Computed values

EuDyCuS3 (Pnma) was studied in HSE06 (remark: 4f levels left out), where its calculated bandgap energy equals 1.43 eV. Nb<sub>2</sub>Hf<sub>3</sub>B<sub>6</sub> (Cmmm) was studied in r2SCAN, where its shear modulus equals 202 GPa and its Young's modulus equals 473 GPa. CuAu-I ordered InGaAs2 (P-4m2) was studied in B3LYP, where its formation energy from the elements equals -0.40 eV atom⁻¹. strontium orthoborate (Sr<sub>3</sub>(BO<sub>3</sub>)<sub>2</sub>) (R-3c) was studied in r2SCAN, where its formation energy from the elements equals -3.10 eV atom⁻¹. Within r2SCAN+U, VHfBr<sub>6</sub> (P-31m) is found to have a bulk modulus of 8 GPa. Pt2Au (P-3m1) was studied in r2SCAN, where its formation energy from the elements equals 0.04 eV atom⁻¹. Within r2SCAN+rVV10, Sn<sub>5</sub>SbTe<sub>4</sub> (R-3m) is found to have a volume of 30.8 Å^3/atom. Within r2SCAN+rVV10, Ga<sub>4</sub>HgSb<sub>4</sub>Te (Cm) is found to have a shear modulus of 29 GPa and a Young's modulus of 73 GPa.